DFT results

Ru thermal ALD on Ru(10-15) with Ru(TMM)(CO)3 as the precursor and O3 as the co-reactant, doses: 10 Pa for 2 s then 100 Pa for 10 s, with 5 s purges, tmm: trimethylenemethane
functional: a mean-field microkinetic model on r2SCAN+rVV10//rev-vdW-DF2 (worse than guessing on published processes)
remark: this model missed its lab check; every site acts as a step edge in the model; the precursor already loosens a ligand as it lands; the model has no sink for the precursor's carbon, so any that stays limits growth; saturation is unsure, as dense layers rebuild the surface; self-limited growth
net per-cycle Ru growth at 200 °C: 5.8 atoms/nm²
net per-cycle Ru growth at 300 °C: 6.5 atoms/nm²
net per-cycle Ru growth at 400 °C: 6.3 atoms/nm²